Simulation summary

Calculations on Ag$_2$CsFrTe$_2$ (P$\bar{3}$m1, #164) with PET-MAD-S 1.6 (machine-learned potential) yield an enthalpy of formation of -0.75 eV atom⁻¹.
Calculations on Hg4Zn2SeTe5 (Cm) with DFT-HSE06 yield an enthalpy of formation of -0.39 eV atom⁻¹.
With DFT-PBEsol, we obtain for Au$_2$Mg$_2$Sr$_2$SiGe$_3$ (C2, #5) an enthalpy of formation of -0.56 eV atom⁻¹.
Calculations on MoNbN (P4/nmm, #129) with DFT-HSE06 yield an enthalpy of formation of -0.87 eV atom⁻¹.
Calculations on Ir$_2$TiCa (P4/mmm, #123) with MS-PBEl (remark: doubtful: it includes the strain energy of another functional's geometry) yield an enthalpy of formation of -0.54 eV atom⁻¹.
With TM, we obtain for ScPt2Ga (P63/mmc) an enthalpy of formation of -0.97 eV atom⁻¹.
Calculations on PbSbO$_2$I (I4mm, #107) with SevenNet-0 (machine-learned potential) yield an enthalpy of formation of -1.14 eV atom⁻¹.
With SevenNet-l3i5 (machine-learned potential), we obtain for Al$_5$GaPAs$_5$ (P3m1, #156) an enthalpy of formation of -0.49 eV atom⁻¹.
With WC, we obtain for Ga$_3$CuSb$_2$Te$_2$ (P$\bar{4}$m2, #115) (remark: doubtful: it includes the strain energy of another functional's geometry) an enthalpy of formation of -0.18 eV atom⁻¹.
Calculations on ordered Sn$_{0.5}$Ge$_{0.5}$Se$_2$ (C2/m, #12) with DFT (LDA) yield an enthalpy of formation of -0.23 eV atom⁻¹.
Calculations on Zn$_3$La$_2$Ca (P4/mmm, #123) with DFT-PBEsol yield an enthalpy of formation of -0.26 eV atom⁻¹.
With DFT (LDA), we obtain for Hg4SSe2Te (P3m1) an enthalpy of formation of -0.20 eV atom⁻¹.